Simulation summary

(111) slab in vacuum with 8 cation layers cut from bulk rhombohedral HfO2 (space group R3), indexed on a 5.1 × 5.1 × 5.1 Å cell, bare, faces named by its polarization as cut / r²SCAN on r²SCAN+rVV10 geometries (remark: not checked against measurements; the film left that phase as it relaxed, and what it became depends on the search) / surface excess energy per unit area relative to the parent crystal, averaged over both sides 0.862 J/m2 / E − E(bulk monoclinic P21/c) 351.7 meV per cation / vacuum-level shift on going from the negatively to the positively polarised face -3.69 eV
a free-standing (100) film of 2 cation layers cut from non-polar orthorhombic (Pbcn) Hf0.5Zr0.5O2, indexed on a 4.9 × 5.7 × 5.2 Å cell, Hf and Zr in alternate planes, bare / one-shot HSE06 on r²SCAN+rVV10 orbitals and geometries (remark: not checked against measurements; the film left that phase as it relaxed, and what it became depends on the search) / surface excess energy per unit area relative to the parent crystal, averaged over both sides 1.180 J/m2 / E − E(bulk monoclinic P21/c) 1174.5 meV per cation
free-standing (001) slab of polar orthorhombic (Pca21) ZrO2 with 6 cation layers, polar axis c, at -1.5% biaxial strain, bare, faces named by its polarization as cut / r²SCAN on r²SCAN+rVV10 geometries (remark: not checked against measurements; the film left that phase as it relaxed, and what it became depends on the search) / surface excess energy per unit area, averaged over both sides and referenced to the equally strained crystal 1.470 J/m2 / excess energy over the strain-free bulk monoclinic polymorph (P21/c) 475.1 meV per cation / vacuum-level shift on going from the negatively to the positively polarised face 0.00 eV